DFT results

r2SCAN+rVV10 gives a surface O atom (bonded to 3 Si; 3.7 Å below the adsorbate-free surface's top heavy atom) beside reacted SiPh(OMe)3 (split into C8H11O2Si (on O) and CH3O (on Si)) on dried amorphous SiO2, with strained, exposed Si and 1.4 free OH per nm² (coverage 0.69 per nm²) (remark: one small patch, and a learned potential made the glass; the surface is metastable, as it has a lower form; other products may be lower) a minimum O–Si bond length of 1.71 Å and a maximum bond distance r_max(O–Si) of 2.01 Å.